Computed values

## B diffusion along the coincidence interface of Rh(111) with two sheets of graphene, commensurate 13:16 surface cells, θ = 13.9°, ε(graphene) = -1.6%, -1.6%
r²SCAN+rVV10 results
remark: the same calculation in r2SCAN missed its lab check; an idealized interface
E(substitutional B) − E(most stable B state there): 0.99 eV
energy penalty for interstitial occupancy by B relative to its most stable state there: 0.00 eV